Calculated properties

Formula  Case  Functional  Remark  Transition level above valence band of orthorhombic Hf0.5Zr0.5O2 (+2/+1) [eV]  Transition level above valence band of orthorhombic Hf0.5Zr0.5O2 (+1/0) [eV]
an O vacancy with added S near the interface of orthorhombic Hf0.5Zr0.5O2(100) on amorphous SiO2  0.3 Å into the orthorhombic Hf0.5Zr0.5O2 from interface 1  TASK  one site in one model; a metastable level in HSE06; the same calculation in HSE06 missed its lab check  2.37  1.64